tetragonal Ir5CuAl4 (1 1 0) surface in P4/mmm, #123, 8.4 Å film by DFT (r2SCAN) → E_surf 2.35 J/m^2
tetragonal MoGeSi (1 1 0) surface in P4/mmm, #123, 6.9 Å film by DFT (r2SCAN) → E_surf 2.04 J/m^2